Computed values

optPBE-vdW run on tetragonal Ag1 Au5 Hf4 Pd2 [I4mm] finished: formation enthalpy = -0.63 eV/atom
GGA-PBEsol run on MgNi2Te3 [P6322] finished: formation enthalpy = -0.24 eV/atom
LDA run on orthorhombic Au3 In1 Sn1 [Pmmn] (remark: doubtful: it includes the strain energy of another functional's geometry) finished: formation enthalpy = -0.16 eV/atom
r²SCAN run on Cs3Rb2CuBiSb [R3m] finished: formation enthalpy = -0.47 eV/atom
r2SCAN+rVV10 run on Ti15In6BiAs2 [Fmmm] (remark: doubtful: it includes the strain energy of another functional's geometry) finished: formation enthalpy = -0.35 eV/atom
r2SCAN+SOC run on InBP2 [P3m1] (remark: doubtful: it includes the strain energy of another functional's geometry) finished: formation enthalpy = 0.07 eV/atom
HSE run on monoclinic P1 Sb3 Sr4 Zn2 [Cm] finished: formation enthalpy = -0.96 eV/atom
GGA-PBEsol run on Mg4ZnSTe3Se [P1] finished: formation enthalpy = -0.89 eV/atom
PET-OMat-S (machine-learned potential) run on tetragonal Ni3 Pt5 Si4 [I-42m] finished: formation enthalpy = -0.62 eV/atom
r²SCAN run on orthorhombic In3 Mg1 Sn2 [Cmmm] finished: formation enthalpy = 0.03 eV/atom
MS0 run on Zr4NiCu [P4/mcc] (remark: doubtful: it includes the strain energy of another functional's geometry) finished: formation enthalpy = -0.25 eV/atom
WC run on ZrCu3 [P63/mmc] (remark: doubtful: it includes the strain energy of another functional's geometry) finished: formation enthalpy = -0.09 eV/atom
HSE06+D3(BJ) run on Hf2VS4Se2 [C2/m], sheet, 1 layer (remark: doubtful: it includes the strain energy of another functional's geometry) finished: formation enthalpy = -1.34 eV/atom
r2SCAN+SOC run on tetragonal B2 Ba1 Rh2 [I4/mmm] (remark: doubtful: it includes the strain energy of another functional's geometry) finished: formation enthalpy = -0.58 eV/atom
r²SCAN run on monoclinic Ba1 Cr1 Cu1 S2 Te1 [P21/m] finished: formation enthalpy = -1.15 eV/atom
rMS-RPBEl run on tetragonal Al3 Sc5 [I4/mmm] (remark: doubtful: it includes the strain energy of another functional's geometry) finished: formation enthalpy = -0.32 eV/atom